Simulation summary

| crystal | symmetry | case | functional | result |
|---|---|---|---|---|
| yttrium rhenium silicide YRe4Si2 | Cmmm | - | r2SCAN+rVV10 | net magnetization 0.00 μB per atom |
| sodium magnesium nitride NaMgN | R3m | - | r2SCAN+rVV10 | net magnetization 0.00 μB per atom |
| beryllium gallium oxide BeGa2O4 | I-42d | temperature: 300 | DFT-r2SCAN | c-axis lattice thermal conductivity at room temperature from the Boltzmann transport equation with r2SCAN 25.59 W/(m·K); ratio of lattice thermal conductivity to coefficient of linear thermal expansion at room temperature (r2SCAN) 9.36 MW/m |
| magnesium aluminate | Imma | - | a fit to the RPA's screening (on r2SCAN's bands) | screening parameter 1.48 Å⁻¹ |